First-principles data

At the PBEsol on rescaled r2SCAN geometries level, a free-standing 1.17 nm thick (010) film of NiSi (Pnma) (7 atomic layers, with 3.5 H atoms/nm² adsorbed in an ordered layer on the top face) shows a DOS at EF per conductor atom of 0.320 states/(eV atom).
According to r2SCAN, a free-standing 1.52 nm diameter [100] nanowire of Nb (Im-3m) (33 atoms per repeat) (remark: magnetic here, unlike the bulk, perhaps spuriously; functionals differ widely on its moments; its moments gain little, and may vanish with more k-points) has a density of states at the Fermi level of 1.19 states/(eV atom).
At the PBEsol on rescaled r2SCAN geometries level, an unsupported 0.64-nm-thick nanosheet with (0001) faces, made of Ru (ruthenium) (P63/mmc, hexagonal) (slab of 3 atomic layers, ordered F adlayer (7.9 atoms/nm²) on the top surface) shows a DOS at EF per conductor atom of 0.738 states/(eV atom).
According to PBEsol, a random distribution of Al on the Ti sublattice of Ti (titanium) (P63/mmc, hexagonal) (concentration of 3.1 per 100 host sites) has a density of states at the Fermi level of 0.92 states/(eV atom).
At the PBEsol level, a random distribution of Si on the Al sublattice of Al (aluminum) (Fm-3m, cubic) (concentration of 5.8 per 100 host sites) shows a density of states at the Fermi level of 0.41 states/(eV atom).
According to PBEsol, structurally amorphous Ir65C35 (melt-quench model) (remark: some light atoms bonded to each other; a learned potential made the glass) has a N(EF) of 0.58 states/(eV atom).
At the RPBE on rescaled r2SCAN geometries level, an unsupported 3.1-nm-thick nanosheet with (111) faces, made of Cu (copper) (Fm-3m, cubic) (slab of 15 atomic layers, ordered F adlayer (9 atoms/nm²) on the top surface) shows a DOS at EF per conductor atom of 0.322 states/(eV atom).
At the PBEsol level, a random distribution of P on the Si sublattice of CoSi2 (cobalt disilicide) (Fm-3m, cubic) (4% of Si sites, equivalent to 2.9 per 100 total lattice sites) shows a density of states at the Fermi level of 0.30 states/(eV atom).
According to PBEsol on rescaled r2SCAN geometries, a freestanding 1.15-nm-diameter nanowire oriented along the [110] direction of NiAl (nickel monoaluminide) (Pm-3m, cubic) (Al18Ni18 per period, 36 atoms in total) (remark: functionals differ widely on its moments; its moments gain little, and may vanish with more k-points) has a density of states at the Fermi level of 0.713 states/(eV atom).
At the RPBE on rescaled r2SCAN geometries level, a freestanding 0.48-nm-diameter nanowire oriented along the [001] direction of TiSi (titanium monosilicide) (Pnma, orthorhombic) (Ti3Si3 per period, 6 atoms in total) (remark: partly reconstructed from the ideal cut; functionals differ widely on its moments) shows a density of states at the Fermi level of 0.580 states/(eV atom).
According to PBEsol on rescaled r2SCAN geometries, a freestanding 0.47-nm-diameter nanowire oriented along the [110] direction of TiAl (titanium aluminide) (P4/mmm, tetragonal) (indices of the four-atom cell, 3 atoms per repeat, as Al2Ti) (remark: the relaxation wasn't fully converged) has a density of states at the Fermi level of 1.41 states/(eV atom).
At the PBEsol + non-self-consistent spin-orbit coupling on rescaled r2SCAN geometries level, an unsupported 0.45-nm-thick nanosheet with (110) faces, made of Mo (molybdenum) (Im-3m, cubic) (2-atomic-layer-thick film) shows a density of states at the Fermi level of 0.985 states/(eV atom).